Calculated properties

the third intermediate in the aqueous cleavage of the Ge-O bond of Ge(OH)3-OSiH3 (a cluster model of SiGe's oxide) by oxalic acid (3 further explicit waters, etchant at 1 mol/L, associative path; at this point: adduct) was studied in ωB97M-V/SMD//B3LYP-D4, where its WBI of the Ge–O bond to the leaving group equals 0.65, its intrinsic atomic orbital (IAO) charge on the Ge center equals 1.71 e and its IAO charge on the leaving O equals -0.99 e.
Within r2SCAN+rVV10, the reaction C3H8(g) → CH(CH3)2* + H* (dissociative adsorption; CH(CH3)2 goes to the Al atom and H to the N atom) at two bonded surface atoms (bare Al and bare N) on clean AlN(11-20) slab (1.07 nm² surface cell) (remark: its k-points omit Γ, so the gap may be too wide) is found to have an E_HOMO (slab, vs. vacuum, before reaction) of -6.06 eV and a slab LUMO energy relative to vacuum before the reaction step of -2.03 eV.
Within rev-vdW-DF2, the reaction Rh(hfac)(CO)2* → Rh(CO)2* + hfac* on Rh(111) precovered with 10.2 Si per nm² (1.57 nm² cell, hfac: hexafluoroacetylacetonate) is found to have a length of the breaking Rh-O bond in the transition state of 2.39 Å, a ν_imag of the transition state (magnitude, slab frozen) of 60 cm⁻¹, a q_Bader(ads) at the TS of -2.40 e and a change in forward activation energy on including zero-point energy of -0.03 eV.
Interstitial Si in B3 AlSb (+2 charge state, excluding phonon scattering by free carriers) was studied in r2SCAN + T-matrix and Boltzmann transport (remark: this method missed its lab check on dopants that give free carriers; the defect's scattering is probably a little low), where its defect density required to reduce the lattice thermal conductivity by 10% at 300 K equals 3.2e+18 cm⁻³ and its defect density required to reduce the lattice thermal conductivity by 50% at 300 K equals 5.8e+19 cm⁻³.
An ordered monolayer of the phosphonic acid C11H25O4P (R-PO(OH)2 → RPO3H* + ½ H2, R = 11-hydroxyundecyl) on bare Au(111) (4.58 molecules per nm², 1 per cell) was studied in BEEF-vdW on rev-vdW-DF2 geometries (remark: not checked against measurements; without the herringbone reconstruction), where its per-molecule reaction energy ΔEr (from the uncoated surface and gaseous reactant, ΔEr < 0 favorable) equals -0.72 eV and its work function of the surface without the monolayer equals 5.34 eV.
the reaction Al(CH3)2Cl* → Al(CH3)2* + Cl* on Al/Ni-terminated NiAl(110) precovered with 7.5 CH3 per nm² (0.94 nm² cell) was studied in harmonic transition-state theory on RPBE//rev-vdW-DF2 (remark: an adsorbed state may be short-lived; the layer has a lower arrangement that the search missed; the barrier may be far too high, as the path may not begin at the reactant's lowest pose; the layer rearranges into a higher form than its reference, and a lower one may exist; the reactant is unbound in this method, so this means little), where its log10 kf(200 °C) in s⁻¹ equals -8.0, its log10 kf(300 °C) in s⁻¹ equals -4.9 and its log10 kf(400 °C) in s⁻¹ equals -2.7.
Within ωB97M-V//ωB97X-D3(BJ), the gas-phase dissociation SeH(hmds)⁻ → Se(hmds) + H⁻ (hmds: bis(trimethylsilyl)amido) (remark: not checked against measurements) is found to have a 0 K dissociation energy of 2.84 eV.
An O atom (bonded to 2 Ga and 1 Zn; to 1 In, 2 Ga and 1 Zn without the defect; 3.91 Å from the defect) at interstitial H (charge -1; as a hydroxyl; nearest metals Zn at 2.6 Å, Zn at 2.6 Å, In at 2.6 Å, In at 2.8 Å and In at 2.8 Å) in amorphous 2:1:3 indium-gallium-zinc oxide was studied in r2SCAN meta-GGA (remark: such values missed their lab check; a learned potential made the glass; it may ionize in a larger cell; metals trap two of the electrons, and in HSE06 such forms are almost never as stable as charge +1; includes a lasting rearrangement of the glass), where its ¹⁷O quadrupolar coupling constant C_Q equals 4.15 MHz and its EFG asymmetry parameter η equals 0.77.